Within AMSET without the carriers' screening of phonons (r2SCAN's bands fitted to HSE06's, with spin-orbit coupling), cubic IrSbTe (P2_13) (temperature: 900, bands: hse06, carriers: holes, doping: 19) is found to have a ratio of POP to total scattering rate for holes in the pristine crystal at T = 900 K of 86 %, a hole POP scattering rate at 900 K (undoped crystal) of 61.3 per ps, a hole conductivity σp from AMSET (10¹⁹ holes/cm³, 900 K) of 67 S/cm and a Seebeck coefficient calculated with AMSET at 900 K and a hole concentration of 10¹⁹ cm⁻³ of 515 uV/K.